Hf1 Mo1 Si1 [P31m, no. 157], tantalum atom occupying a molybdenum lattice site (Ta(Mo)), 1 in 9
functional: r2SCAN meta-GGA
unit-cell edge length a: 7.026 Å
lattice parameter c: 3.481 Å
avg. dopant–NN distance (4 neighbors): 2.614 Å
ΔV_atom/V_atom: 0.801 %

Ru2 Si2 Zr1 [I4/mmm, no. 139]
functional: vdW-DF-cx
remark: doubtful: it includes the strain energy of another functional's geometry
E_f: -0.77 eV per atom

Ba3MgGe2 [Ibam], (010) surface, 7.7 Å film
functional: MACE-MPA-0 (machine-learned potential)
surface energy γ: 0.33 J/m2

Ga2V2O7 [C2/m]
functional: r2SCAN meta-GGA
closest atom–atom distance: 1.719 Å